{"compound": "TiC", "space_group": "Fm-3m", "system": "interstitial N, N takes a site of C and pushes that atom out, under 1 bar each of NH3 and H2, if no compound forms", "method": "RPBE on rescaled r2SCAN geometries", "remark": "not checked against measurements; the lowest interstitial has a host atom off its site, which may take a high barrier to reach; in the undisturbed crystal it would dissolve less, bind to vacancies much more strongly and perhaps move faster", "log10 of the solubility in N atoms per host atom (100 °C)": -23.6, "log10 of the solubility in N atoms per host atom (400 °C)": -12.1, "log10 of the solubility in N atoms per host atom (800 °C)": -6.5}
{"compound": "NbC", "space_group": "Fm-3m", "system": "interstitial N, under 1 bar of N2, if no compound forms", "method": "PBEsol on rescaled r2SCAN geometries", "remark": "not checked against measurements; the defect's cell may have distorted, which slightly raises its energy", "log10 of the solubility in N atoms per host atom (100 °C)": -50.9, "log10 of the solubility in N atoms per host atom (400 °C)": -29.6, "log10 of the solubility in N atoms per host atom (800 °C)": -19.7}
{"compound": "Au", "space_group": "Fm-3m", "system": "N trapped at a vacancy, vacancies in equilibrium, under 1 bar of N2, if no compound forms", "method": "r2SCAN+rVV10 on rescaled r2SCAN geometries", "remark": "not checked against measurements", "log10 of the solubility in N atoms per host atom (100 °C)": -59.5, "log10 of the solubility in N atoms per host atom (400 °C)": -34.4, "log10 of the solubility in N atoms per host atom (800 °C)": -22.7}
{"compound": "Re (rhenium)", "space_group": "P6_3/mmc", "system": "bound vacancy–nitrogen pair, equilibrium vacancies, 1 bar N2, compound formation excluded", "method": "PBEsol on rescaled r2SCAN geometries", "remark": "not checked against measurements", "log10 of the solubility in N atoms per host atom (100 °C)": -37.0, "log10 of the solubility in N atoms per host atom (400 °C)": -22.2, "log10 of the solubility in N atoms per host atom (800 °C)": -15.3}